* lanthanum hafnate pyrochlore: HSEsol total magnetic moment per atom 0.00 μB/atom
* K₂Ba₅F₁₂ in R3̄m, rhombohedral: r2SCAN+rVV10 bulk modulus K 53 GPa
* titanium phosphide in R3̄m, rhombohedral, no spin: r2SCAN volumetric mass density 4.20 g/cm³, cohesive energy (E_coh) 5.32 eV/atom, density of states at the Fermi energy 0.717 per eV per atom [experiment: TiP (hexagonal, P63/mmc): density = 4.27 g/cm³ (theoretical density)]
* BiInO₄ in P2/c, monoclinic, element: O, face: (0 1 0): r2SCAN surface oxygen vacancy formation energy -0.32 eV
* Nb3Rh11Cu4 in Cmmm: r2SCAN formation enthalpy -0.37 eV/atom
* In2AlI5 in C2/m, (310) surface: r2SCAN (remark: perhaps lowered by a distortion) specific surface energy 0.05 J/m^2
* (11̄1)-oriented Hf₃ZrO₈ surface in P1, triclinic, another cut: r2SCAN (remark: may be polar) specific surface energy 1.64 J/m^2
* LuMgCu4 in F-43m: r2SCAN mean energy for a set of vacant lattice sites 1.38 eV
* BiFeCl₄ in Pban, orthorhombic: HSE06 computed E_gap 3.01 eV
* Ba₂₄In₁₆GaP₃₁ in P1, triclinic: HSEsol computed SOC-corrected band gap 0.53 eV, volumetric mass density 4.83 g/cm³, energy above the convex hull of competing phases 30 meV/atom
* GaHf₂GeTe₂ in P6₃/mmc, hexagonal: r2SCAN+rVV10 volumetric mass density 8.68 g/cm³, energy above the convex hull of competing phases 127 meV/atom, cohesive energy (E_coh) 4.89 eV/atom, density of states at the Fermi energy 0.26 per eV per atom
* YZrFe₆B₄ in Pmmm, orthorhombic: r2SCAN elongation of the Wulff shape 1.28, flatness of the equilibrium crystal habit 1.07, surface area fraction of the dominant form on the equilibrium crystal shape 31 %, area-averaged γ of the equilibrium crystal shape (ECS) 2.13 J/m^2, energy of formation of a 5 nm nanocrystal -0.068 eV/atom, ECS sphericity 0.93
* Mg2Ti2Pt3 in I4/mmm, (001) surface: PBEsol specific surface energy 0.78 J/m^2
* thallium nickelate in Pnma, orthorhombic: r2SCAN volumetric mass density 9.72 g/cm³, energy above the convex hull of competing phases 33 meV/atom, cohesive energy (E_coh) 3.92 eV/atom, density of states at the Fermi energy 0.12 per eV per atom
* RbAlSe2 in C2/c: r2SCAN+rVV10 formation enthalpy -1.34 eV/atom
* (110)-oriented Hf₂Ni₂InSb surface in I4̄2d, tetragonal, no spin: r2SCAN vacuum work function 4.09 eV
* MgGa2O4 in Pnma: r2SCAN volumetric mass density 5.70 g/cm³, energy above the convex hull of competing phases 128 meV/atom, cohesive energy (E_coh) 4.92 eV/atom [experiment: MgGa2O4 (spinel, Fd-3m): density = 5.317 g/cm³ (single crystal, X-ray density)]
* MoSi₂N₄ in R3m, rhombohedral: r2SCAN+rVV10 mean atomic volume 10.3 A^3/atom
* full-Heusler Co₂TiGa: r2SCAN rigidity modulus 111 GPa, elastic modulus 276 GPa
* Ga₂GeTe in I4̄2d, tetragonal, face: (0 0 1): r2SCAN+rVV10 A({001})/A_total from the Wulff construction 0.0 %
* iron monoboride in I4₁/amd, tetragonal: r2SCAN formation enthalpy -0.26 eV/atom [experiment: FeB (Pnma): formation enthalpy = -71.13 kJ/mol (298 K)]
* LiGdMg2(BF4)8 in C2/m: r2SCAN+rVV10 volumetric mass density 3.04 g/cm³, energy above the convex hull of competing phases 29 meV/atom, cohesive energy (E_coh) 5.32 eV/atom
* KNi₂Si₂ in I4/mmm, tetragonal: r2SCAN bulk modulus K 33 GPa
* Cs₆HfTeF₈ in Fm3̄m, cubic: G0W0@r2SCAN computed E_g^G₀W₀ 4.30 eV
* LiPt3Cu in P3m1: r2SCAN formation enthalpy -0.32 eV/atom
* VMo₂B₄ in Immm, orthorhombic: r2SCAN bulk modulus K 308 GPa
* (011̄5)-oriented Sc₃Ni₇B₂ surface in R3̄m, rhombohedral, no spin: r2SCAN vacuum work function 3.76 eV
* CsLa₂SbTe₂ in P3̄m1, trigonal: the study of doping limits (r2SCAN+rVV10, against HSE06's band edges) CBM energy minus n-type Fermi-level pinning energy -0.58 eV
* SrBiO₃ in R3̄, rhombohedral: HSE06 computed E_g (direct) 2.08 eV
* V₂Mo₃O₁₂ in Pbcn, orthorhombic: r2SCAN+U computed E_g (direct) 1.22 eV
* W3Te2Se4 in C2/c: HSE06 computed E_gap 1.42 eV
* Y2PtTe2 in Pn-3m: r2SCAN+rVV10 computed E_gap 0.00 eV